Calculated properties

clean (111) facet of Cu, reaction C6H4N3* + H2 → benzotriazole + H* at a full inhibitor layer of benzotriazole (bound by benzotriazole → C6H4N3* + ½ H2; 4.7 per nm²), 1.48 nm² cell
functional: r2SCAN+rVV10
d$_{TS}$(H–N) of the bond formed in the reaction: 1.33 angstrom
transition-state distance of the cleaved H-H bond: 1.00 angstrom
smallest of the 3 scissile nitrogen–copper bond distances at the transition state: 1.93 angstrom
longest of the 3 scissile N–Cu bond lengths in the TS geometry: 2.61 angstrom
lower bound on the saddle-point imaginary frequency: 1141 1/cm
ZPE(TS) − ZPE(separated reactants): 0.08 eV

bare TiN(100), reaction BuSH → SBu* + H* (by S-H scission, with the H going to the surface's N; BuSH = butanethiol), 1.16 nm² cell
functional: r2SCAN+rVV10
d$_{TS}$(H–N) of the bond formed in the reaction: 1.45 angstrom
d$_{TS}$(S–H) of the bond cleaved in the reaction: 1.55 angstrom
lower bound on the saddle-point imaginary frequency: 824 1/cm

methylated amorphous SiO2 (a model of SiOCH), with 2.8 Si-CH3 and 1.4 OH per nm², reaction O-H* + Mo(NtBu)2(NMe2)2 → O-Mo(NtBu)(NHtBu)(NMe2)2* (Mo(NtBu)2(NMe2)2 = bis(tert-butylimido)bis(dimethylamido)molybdenum), 1.45 nm² cell
functional: r2SCAN+rVV10
remark: one patch of a glass that a learned potential made; the slab may have a lower form
d$_{TS}$(H–N) of the bond formed in the reaction: 1.12 angstrom
d$_{TS}$(Mo–O) of the bond formed in the reaction: 2.91 angstrom
d$_{TS}$(O–H) of the bond cleaved in the reaction: 1.41 angstrom
lower bound on the saddle-point imaginary frequency: 70 1/cm

amorphous Si$_3$N$_4$ with 4.3×10¹⁴ cm⁻² NH$_2$ and 4.3×10¹⁴ cm⁻² NH, reaction BuCCH → C6H9* + H* (by C-H scission, opening one of the surface's Si-N bonds; BuCCH = 1-hexyne), 1.16 nm² cell
functional: r2SCAN+rVV10
remark: one patch of a glass that a learned potential made; the slab has a lower form
d$_{TS}$(H–N) of the bond formed in the reaction: 1.02 angstrom
d$_{TS}$(C–Si) of the bond formed in the reaction: 2.63 angstrom
d$_{TS}$(C–H) of the bond cleaved in the reaction: 2.02 angstrom
d$_{TS}$(N–Si) of the bond cleaved in the reaction: 1.90 angstrom
lower bound on the saddle-point imaginary frequency: 154 1/cm
ZPE(TS) − ZPE(separated reactants): 0.06 eV

hydroxylated m-HfO$_2$($\bar{1}$11) with 2.3 terminal and 2.3 bridging OH groups per nm², reaction O-H* + O-Hf(C5H5)(NMe2)2* → (O)2Hf(C5H5)(NMe2)* + HNMe2 (later ligand exchange; following O-H* + HfCp(NMe2)3 → O-Hf(C5H5)(NMe2)2* + HNMe2; the grafted Hf is bonded to two O of the surface), 1.31 nm² cell
functional: r2SCAN+rVV10
transition-state interatomic distance of the H–N bond made in the reaction: 1.42 angstrom
transition-state interatomic distance of the Hf–O bond made in the reaction: 3.00 angstrom
d(O–H) at the TS (bond cleaved): 1.14 angstrom
R(Hf-N) in the transition-state geometry, shorter of the two bonds broken: 2.18 angstrom
TS bond length of the longer of the two Hf–N bonds that are cleaved: 4.52 angstrom
minimum possible magnitude of the imaginary frequency at the saddle point: 455 1/cm

AlN(10$\bar{1}$0) with NH$_2$ on every surface Al and H on every surface N, one per atom, reaction N-H* + Hf(NEtMe)4 → N-Hf(NEtMe)3* + HNEtMe (first ligand exchange), 0.93 nm² cell
functional: r2SCAN+rVV10
remark: crowded by its periodic images
transition-state interatomic distance of the H–N bond made in the reaction: 1.31 angstrom
transition-state interatomic distance of the Hf–N bond made in the reaction: 2.37 angstrom
d(N–H) at the TS (bond cleaved): 1.32 angstrom
d(Hf–N) at the TS (bond cleaved): 2.24 angstrom
minimum possible magnitude of the imaginary frequency at the saddle point: 1267 1/cm

amorphous Al$_2$O$_3$ with 7.2×10¹⁴ OH/cm², reaction C4H4N* + H2 → pyrrole + H* at a full inhibitor layer of pyrrole (bound by pyrrole + OH* → C4H4N* + H2O; 2.7 per nm²), 1.11 nm² cell
functional: r2SCAN+rVV10
remark: one patch of a glass that a learned potential made; the slab has a lower form
d$_{TS}$(H–N) of the bond formed in the reaction: 1.28 angstrom
d$_{TS}$(H–Al) of the bond formed in the reaction: 1.81 angstrom
transition-state distance of the cleaved H-H bond: 1.06 angstrom
d$_{TS}$(N–Al) of the bond cleaved in the reaction: 2.14 angstrom
lower bound on the saddle-point imaginary frequency: 968 1/cm
ZPE(TS) − ZPE(separated reactants): 0.15 eV

a-InGaZnO$_4$ surface, OH coverage 6.9 nm⁻², reaction O-SnMe(NMe2)2* + H2O → O-SnMe(NMe2)(OH)* + HNMe2 (co-reactant's ligand exchange; following O-H* + SnMe(NMe2)3 → O-SnMe(NMe2)2* + HNMe2; the grafted Sn is bonded to two O of the surface), 1.16 nm² cell
functional: r2SCAN+rVV10
remark: one patch of a glass that a learned potential made
transition-state interatomic distance of the H–N bond made in the reaction: 1.41 angstrom
transition-state interatomic distance of the Sn–O bond made in the reaction: 2.28 angstrom
d(O–H) at the TS (bond cleaved): 1.14 angstrom
d(Sn–N) at the TS (bond cleaved): 2.22 angstrom
minimum possible magnitude of the imaginary frequency at the saddle point: 545 1/cm

GaN(0001), with OH on three in four of the top Ga atoms and H2O on the rest, reaction O-H* + SiMe3(NMe2) → O-SiMe3* + HNMe2 (first ligand exchange), 1.05 nm² cell
functional: r2SCAN+rVV10
remark: the polar slab has an unscreened field
transition-state interatomic distance of the H–N bond made in the reaction: 1.02 angstrom
transition-state interatomic distance of the Si–O bond made in the reaction: 2.06 angstrom
d(O–H) at the TS (bond cleaved): 2.24 angstrom
d(Si–N) at the TS (bond cleaved): 1.93 angstrom
minimum possible magnitude of the imaginary frequency at the saddle point: 68 1/cm

a-Si$_2$N$_2$O (NH$_2$: 1.7 nm⁻², OH: 3.4 nm⁻², NH: 3.4 nm⁻²), reaction N-H* + HfCp(NMe2)3 → N-Hf(C5H5)(NMe2)2* + HNMe2 (HfCp(NMe2)3 = (cyclopentadienyl)tris(dimethylamido)hafnium), 1.18 nm² cell
functional: r2SCAN+rVV10
remark: one patch of a glass that a learned potential made; the slab has a lower form
d$_{TS}$(H–N) of the bond formed in the reaction: 1.39 angstrom
d$_{TS}$(Hf–N) of the bond formed in the reaction: 2.51 angstrom
d$_{TS}$(N–H) of the bond cleaved in the reaction: 1.23 angstrom
lower bound on the saddle-point imaginary frequency: 966 1/cm

hydroxylated wurtzite ZnO(0001) with 5.6×10¹⁴ cm⁻² bridging OH groups, reaction O-H* + Sn(iPr)(NMe2)3 → O-Sn(iPr)(NMe2)2* + HNMe2 (first ligand exchange), 1.08 nm² cell
functional: r2SCAN+rVV10
remark: the polar slab has an unscreened field
transition-state interatomic distance of the H–N bond made in the reaction: 1.34 angstrom
transition-state interatomic distance of the Sn–O bond made in the reaction: 2.08 angstrom
d(O–H) at the TS (bond cleaved): 1.18 angstrom
d(Sn–N) at the TS (bond cleaved): 2.30 angstrom
minimum possible magnitude of the imaginary frequency at the saddle point: 982 1/cm